Simulation summary

| crystal | symmetry | system | functional | remark | result |
|---|---|---|---|---|---|
| NbAu2 | P6/mmm | - | WC | - | theoretical bandgap 0.00 eV |
| Ca2PtNiN | P4/mmm | - | rev-vdW-DF2 | - | electronic density of states near the Fermi level (within about 0.4 eV) 0.393 states/eV per atom |
| orthorhombic YNiO3 perovskite | - | (001) surface, d_slab = 5.1 Å | DFT (PBEsol) | - | EA 5.31 eV |
| Ga3AlBAs5 | Cm | Fe on the Ga site (Fe_Ga) (site 2 of 3), 1-in-15 replacement | DFT (PBEsol) | - | substitution energy E_sub 1.91 eV |
| InGa3NAs3 | Pm | neutral In vacancy (V_In), relative to the pure elements, supercell of 32 atoms | DFT (PBEsol) | - | formation energy E_f 2.11 eV |
| Pt5Cu3 | R-3m | neutral Pt vacancy (V_Pt) (site 1 of 3), supercell size: 32 atoms | DFT (PBEsol) | - | electronic density of states near the Fermi level (within about 0.4 eV) 0.797 states/eV per atom |
| MnRuFeGa | R3m | neutral Fe-on-Ga antisite (Fe_Ga), supercell size: 32 atoms | BEEF-vdW | doubtful | electronic density of states near the Fermi level (within about 0.4 eV) 0.702 states/eV per atom; spin polarisation near the Fermi level 0.37 %; total magnetic moment per cell 4.902 Bohr magnetons; maximum site-projected spin moment 2.706 Bohr magnetons |
| Mo3S5Te | - | Se substituting for S (site 3 of 5) in a sheet, 1 in 15 | DFT (PBEsol) | doubtful | ionization potential 5.33 eV |
| Ba2SnBi2 | P4/mbm | neutral interstitial H atom (H_i), supercell size: 30 atoms | DFT (PBEsol) | - | electronic density of states near the Fermi level (within about 0.4 eV) 0.454 states/eV per atom |
| Zn2SSe | Pmc21 | - | HSE06@PBE | - | theoretical bandgap 2.83 eV |
| AuAgSb | F-43m | - | optB88-vdW | - | electronic density of states near the Fermi level (within about 0.2 eV) 0.344 states/eV per atom; Fermi-surface average of vF 9.404 10⁵ m/s |
| ZrSnPt3Se10 | P3m1 | - | r2SCAN+D3(BJ) | - | cell length a 3.755 angstrom; c-axis length 28.02 angstrom |
| Au5Al2 | P-1 | Zn on the Al site (Zn_Al), 1-in-8 replacement | DFT (PBEsol) | - | substitution energy E_sub 0.54 eV |
| Pt2Pd7 | P-31m | neutral Pt vacancy (V_Pt), supercell size: 27 atoms | DFT-LDA | - | electronic density of states near the Fermi level (within about 0.4 eV) 1.683 states/eV per atom |
| Cs2CaSe2 | Ibam | - | DFT (r2SCAN) | - | formation enthalpy -1.67 eV atom⁻¹ |
| La4CuO7 | C2/m | Ba on the La site (Ba_La) (8-fold site), 1-in-12 replacement | r2SCAN+SOC | doubtful: it includes the strain energy of another functional's geometry | substitution energy E_sub 3.38 eV |
| Y2ScN3 | P-3m1 | (11-20) surface, d_slab = 6.7 Å | hybrid DFT (HSE06) | - | EA 1.56 eV |
| Nb2MnIr3 | P2/m | - | DFT (PBEsol) | doubtful: it relaxed to a cell whose proportions differ from the given one's by over 8% | electronic density of states near the Fermi level (within about 0.4 eV) 0.677 states/eV per atom; spin polarisation near the Fermi level -15.42 %; maximum site-projected spin moment 1.305 Bohr magnetons |
| LaY2In3 | P4/mmm | Al on the In site (Al_In) (14-fold site), 1-in-12 replacement | BEEF-vdW | - | electronic density of states near the Fermi level (within about 0.4 eV) 0.676 states/eV per atom |
| Y2NiF8 | C2/m | (110) surface, d_slab = 11.0 Å | r2SCAN+rVV10 | - | surface energy σ 1.26 J m-2 |
| IrRh4Al5 | P4/mmm | neutral Al vacancy (V_Al) (site 3 of 3), relative to the pure elements, supercell of 40 atoms | hybrid DFT (HSE06) | doubtful: it includes the strain energy of another functional's geometry | formation energy E_f 2.54 eV |
| Ni10Sn3 | P63/m | - | optB88-vdW | doubtful: it includes the strain energy of another functional's geometry | formation enthalpy -0.11 eV atom⁻¹ |
| Pd2AuSe3 | P-3m1 | neutral Au vacancy (V_Au), relative to the pure elements, supercell of 36 atoms | r2SCAN+SOC | doubtful: it includes the strain energy of another functional's geometry | formation energy E_f 0.30 eV |
| In4Ga2PAs5 | P1 | Ti on the In site (Ti_In) (site 1 of 4), 1-in-12 replacement | DFT (r2SCAN) | - | total magnetic moment per cell 1 Bohr magnetons; maximum site-projected spin moment 0.840 Bohr magnetons |
| B4P2AsSb | Cm | (010) surface, d_slab = 5.0 Å | DFT (r2SCAN) | doubtful: the cell isn't fully relaxed | surface energy σ 1.47 J m-2 |
| Y2RhSi2 | C2/m | neutral Si vacancy (V_Si) (next to 3 Rh, 1 Si and 5 Y), relative to the pure elements, supercell of 30 atoms | PET-MAD-S 1.6 (machine-learned potential) | - | formation energy E_f 2.59 eV |
| CoPtAl2 | P4/mmm | - | PET-OMat-S (machine-learned potential) | - | volume per atom 13.2 Å³ per atom |
| CeCu2Si2 | I4/mmm | (100) surface, 4.0 Å film | DFT (r2SCAN) | - | mean NN distance 2.468 angstrom; height difference between the highest and lowest nuclei in the film 2.087 angstrom; shortest interatomic distance 2.345 angstrom |
| CoPt5 | P-62m | - | DFT (PBEsol) | without LO-TO splitting | highest phonon wavenumber at q = 0 (without LO–TO splitting) 192 1/cm |
| Li2AgTlCl6 | R3 | Sn on the Tl site (Sn_Tl), 1-in-4 replacement | DFT (PBEsol) | - | substitution energy E_sub -0.76 eV |
| ScNiAlN | P4/nmm | (101) surface, 9.4 Å film | DFT (PBEsol) | - | work function φ 3.68 eV |
| W3S4Te2 | Cm | Bi on the Te site (Bi_Te) (site 1 of 2), 1-in-6 replacement | r2SCAN+rVV10 | - | total magnetic moment per cell 1 Bohr magnetons; maximum site-projected spin moment 0.187 Bohr magnetons |